Simulation summary

CaPbI4 in C2/m was studied in r²SCAN+rVV10, where its ρ equals 5.05 g/cm^3, its formation energy ΔE$_{cp}$ relative to the most competing phases equals 1 meV/atom and its cohesion energy equals 3.15 eV/atom. Within DFT-r2SCAN, tetragonal MgN$_2$OTi$_2$ in I4/mmm, tetragonal is found to have a ρ of 4.80 g/cm^3, a formation energy ΔE$_{cp}$ relative to the most competing phases of 28 meV/atom, a cohesion energy of 6.17 eV/atom and a density of states at the Fermi level of 0.23 per eV per atom.